Simulation summary

Compound & System & Method & Remark & Result \\
\hline
Mo(PF)F* dissociation into MoF* and PF* on Mo(110) & - & optB88-vdW//rev-vdW-DF2 & this method puts whole depositions too far uphill & reaction energy for separately adsorbed reactants and products 0.15 eV \\
bare amorphous HfO2 & etch step *OH + *OH → *O + H2O(g) (H2O forming from OH and a neighbouring OH; once the site has reacted with 2 HF), 1.19 nm² cell & HSE06-D3(BJ)//r2SCAN+rVV10 & not checked against measurements; one patch of a glass that a learned potential made; the initial surface may have a lower form & reaction energy to the separated products 2.09 eV; reaction energy to the adsorbed products, before desorption 1.07 eV \\
methylated amorphous SiO2 (a model of SiOCH), with 2.8 Si-CH3 and 1.4 OH per nm² & reaction [C4H12NSi]* + Ru(tmm)(CO)3 → [C4H12NSi]Ru(tmm)(CO)2* + CO (Ru(tmm)(CO)3 = tricarbonyl(trimethylenemethane)ruthenium) at a full inhibitor layer of bis(dimethylamino)dimethylsilane (bound by SiMe2(NMe2)2 + H* → SiC4H12N* + C2H7N; 0.7 per nm²), 1.45 nm² cell & r2SCAN+rVV10 & not checked against measurements; one patch of a glass that a learned potential made; the slab may have a lower form & energy of the adsorbed products relative to the separated reactants 0.59 eV; energy of the separated products relative to the separated reactants 0.77 eV \\
reaction between adsorbed CH and one oxygen adatom giving adsorbed OH and a carbon adatom on the (10-15) face of ruthenium & - & r2SCAN+rVV10//rev-vdW-DF2 & not checked against measurements & reaction energy for separately adsorbed reactants and products 0.36 eV \\
*H2O → *OH + *H on Rh(111) predosed with oxygen to 7.9 atoms nm⁻² & 1.01 nm² cell & RPBE//rev-vdW-DF2 & not checked against measurements; the layer rearranges into a higher form than its reference, and a lower one may exist; the search may have missed a lower arrangement of the layer & reaction energy for separately adsorbed reactants and products 1.21 eV \\
*CH2N → *CH2 + *N on the Al/Ni-terminated NiAl(110) facet & - & RPBE//rev-vdW-DF2 & not checked against measurements & reaction energy for separately adsorbed reactants and products 0.87 eV \\
the reaction Rh(CH3NC(CH2)NCH3)* → Rh* + CH3NC(CH2)NCH3* on Si-terminated MnP-type RhSi(011) (axes b < a < c) & - & r2SCAN+rVV10//rev-vdW-DF2 & this method puts whole depositions too far uphill & reaction energy for separately adsorbed reactants and products 0.87 eV \\
the reaction AlH* → Al* + H* on Ir(111) & - & optB88-vdW//rev-vdW-DF2 & this method puts whole depositions too far uphill & reaction energy for separately adsorbed reactants and products 0.03 eV \\
elementary step ScBr* → Sc* + Br* on the (111) surface of Al3Sc with mixed Al/Sc termination & - & RPBE//rev-vdW-DF2 & this method puts whole depositions too far uphill & reaction energy for separately adsorbed reactants and products 1.00 eV \\
*CH3C(CH3)O → *CH3CCH3 + *O on the N/Ti-terminated TiN(100) facet & - & optB88-vdW//rev-vdW-DF2 & not checked against measurements & reaction energy for separately adsorbed reactants and products 0.44 eV \\
reaction MoCp2* → Mo(Cp)* + (Cp)* on Mo/N-terminated β-Mo2N(001) & - & r2SCAN+rVV10//rev-vdW-DF2 & this method puts whole depositions too far uphill & reaction energy for separately adsorbed reactants and products 0.07 eV \\
reaction Co(acac)3* → Co(acac)2* + acac* on Si-terminated CoSi2(111) & acac: acetylacetonate & RPBE//rev-vdW-DF2 & this method puts whole depositions too far uphill & reaction energy for separately adsorbed reactants and products -0.68 eV \\